Calculated properties

LaPbO2Br (space group I4mm) | r²SCAN | theoretical E_gap 3.42 eV
AgInSn5 (space group P4/mmm) | LDA | theoretical E_gap 0.00 eV
Ag3TlZrS4 (space group P-43m), in the unit cell of Ag3TlTiS4 | RS-DDH | theoretical E_gap 3.11 eV
Rb2K2Cd2SnSi (space group Amm2) | vdW-DF-cx | theoretical E_gap 0.17 eV
C4H7I2NSe2 (space group Cc) | HSE06 | theoretical E_gap 3.12 eV
La2Ni3ZnSb4 (space group P-4m2), uniaxial strain ∥ [110]: +1% | HSE06 | theoretical E_gap 0.00 eV
InScBi (space group P4/nmm) | HSE06 | theoretical E_gap 0.00 eV
Mo3SSe5 (space group Cm), -0.75% biaxial strain in the (001) plane | HSE06+D3(BJ) | theoretical E_gap 1.34 eV